| crystal | symmetry | system | functional | remark | formation energy [eV per atom] |
|---|---|---|---|---|---|
| Mn2Co3Ni5 | P4/mmm | - | r2SCAN meta-GGA | doubtful: it includes the strain energy of another functional's geometry | -0.01 |
| FeMg5Cd | Ama2 | - | SevenNet-l3i5 (machine-learned potential) | not the ground state | 0.12 |
| HfS | P6<sub>3</sub>/mmc, #194 | - | MS-PBEl | - | -1.36 |
| ordered Zn<sub>0.6</sub>Hg<sub>0.4</sub>Se<sub>0.2</sub>Te<sub>0.8</sub> | R3m, #160 | - | DFT (PBEsol) | - | -0.29 |
| FePd<sub>8</sub> | I4/mmm, #139 | - | SevenNet-l3i5 (machine-learned potential) | - | -0.01 |
| CrAu<sub>2</sub> | I4/mmm, #139 | - | MACE-MPA-0 (machine-learned potential) | - | 0.07 |
| ZrGe<sub>2</sub> | P6<sub>2</sub>22, #180 | - | DFT (PBEsol) | - | -0.62 |
| TiMoN<sub>2</sub> | R-3m, #166 | - | HSE06 hybrid DFT | doubtful: it includes the strain energy of another functional's geometry | -1.00 |
| CaCu<sub>2</sub>O<sub>3</sub> | Cmmm, #65 | - | HSE06 hybrid DFT | - | -1.27 |
| ordered CsRbTe<sub>0.5</sub>Se<sub>0.5</sub> | Imma, #74 | - | HSE06 hybrid DFT | doubtful: it includes the strain energy of another functional's geometry | -1.14 |
| Mg<sub>2</sub>ScTaO<sub>6</sub> | R3, #146 | - | r2SCAN meta-GGA | - | -3.32 |
| CuMn<sub>2</sub>Se<sub>4</sub> | C2/m, #12 | - | DFT (PBEsol) | - | -0.34 |
| Hg6Se4TeS | C222 | - | DFT-LDA | - | -0.23 |
| KNaZnCdSbP | P3m1 | - | HSE06 hybrid DFT | doubtful: it includes the strain energy of another functional's geometry | -0.39 |
| Pd<sub>4</sub>Cu<sub>5</sub> | C2/m, #12 | - | PET-MAD-S 1.6 (machine-learned potential) | - | -0.10 |
| Sb<sub>3</sub>Se<sub>4</sub> | P6<sub>3</sub>/m, #176 | - | r2SCAN meta-GGA | - | -0.07 |
| AuAsF<sub>6</sub> | Fm-3m, #225 | - | DFT (PBEsol) | - | -1.57 |
| W2CoIrSi2 | R-3m | - | RPA@r²SCAN | - | 0.25 |
| LaNa<sub>3</sub>S<sub>3</sub> | R-3, #148 | - | DFT (PBEsol) | - | -1.46 |
| FeTi<sub>2</sub>Si<sub>2</sub> | P4/mbm, #127 | - | r2SCAN meta-GGA | doubtful | -0.66 |
| TaMo3Rh2Co2 | Fmm2 | - | r²SCAN+rVV10 | doubtful: it includes the strain energy of another functional's geometry | -0.06 |
| PdNi<sub>2</sub>Si<sub>2</sub> | I4/mmm, #139 | - | SevenNet-0 (machine-learned potential) | - | -0.43 |
| HgZn4SSe4 | I-4m2 | - | r2SCAN meta-GGA | - | -0.73 |
| Ca<sub>4</sub>Zr<sub>3</sub>O<sub>10</sub> | I4/mmm, #139 | - | DFT (PBEsol) | - | -3.21 |
| Cs<sub>2</sub>Na<sub>2</sub>NiPdSe<sub>4</sub> | Pmm2, #25 | - | PET-OMat-S (machine-learned potential) | - | -0.74 |
| Zr<sub>4</sub>Al | I4/mmm, #139 | - | optB88-vdW | doubtful: it includes the strain energy of another functional's geometry | -0.15 |
| Ba4Bi2Se | I4/mmm | - | mBEEF | - | -1.27 |
| HfAg5 | P4/mmm | - | WC | doubtful: it includes the strain energy of another functional's geometry | 0.01 |
| BaSn3O4 | P-62c | - | DFT (PBEsol) | - | -1.80 |
| alpha-Hg<sub>2</sub>MoO<sub>4</sub> | - | - | DFT (PBEsol) | - | -1.31 |
| Mn<sub>2</sub>Ga<sub>2</sub>S<sub>5</sub> | P-3m1, #164 | FM | r²SCAN-L | doubtful: it includes the strain energy of another functional's geometry | -0.82 |
| VNbO<sub>4</sub> | C2/c, #15 | - | DFT (PBEsol) | - | -2.55 |